Computed values

Task: estimate the r2SCAN+rVV10 on rev-vdW-DF2 geometries result for an ordered monolayer of the phosphonic acid C11H25O4P (R-PO(OH)2 → RPO3H* + H*, R = 11-hydroxyundecyl, H* on a surface anion) on clean Cu2O(111) surface (remark: this kind of calculation missed its lab check; a non-stoichiometric surface may be more stable; at one density or more, not every molecule is bonded to the surface; at one density or more, protons moved, so the layer isn't quite the equation's product; at one density or more, includes a rearrangement of the surface).
Answer: packing density with the lowest energy per molecule (out of 3.23 and 4.84) 3.23 molecules/nm²

Q: What does optB88-vdW//rev-vdW-DF2 give for Mo(CH3)Cl2 adsorbed on Mo(110) (remark: the same calculation in rev-vdW-DF2 missed its lab check; some starts fell apart, so it may be short-lived)?
A: The formation energy (against Mo(s), CH4(g), HCl(g) and H2(g)) is -2.46 eV.